r2SCAN+rVV10 predicts that the reaction ZrCl4 → ZrCl3* + Cl* (dissociative adsorption) on bare m-HfO₂(-111) (1.31 nm² cell) has a transition-state interatomic distance of the Zr–O bond made in the reaction of 1.94 Å, a transition-state interatomic distance of the Cl–Hf bond made in the reaction of 2.59 Å, a TS bond length of the Zr–Cl bond that is cleaved of 3.48 Å and a lower bound on the size of the imaginary frequency along the reaction coordinate at the TS of 90 cm^-1. r2SCAN+rVV10 predicts that the reaction O-SiMe3* + ZrCl4 → O-ZrCl3* + SiMe3Cl (inhibitor's displacement; following O-H* + SiMe3(NMe2) → O-SiMe3* + HNMe2; the grafted Si is bonded to one O of the surface) on α-cristobalite SiO₂(101) terminated by 4.9 non-geminal single silanol groups per nm² (1.63 nm² cell) has a transition-state interatomic distance of the Zr–O bond made in the reaction of 2.19 Å, a transition-state interatomic distance of the Si–Cl bond made in the reaction of 2.77 Å, a TS bond length of the Si–O bond that is cleaved of 2.48 Å, a TS bond length of the Zr–Cl bond that is cleaved of 2.42 Å and a lower bound on the size of the imaginary frequency along the reaction coordinate at the TS of 153 cm^-1.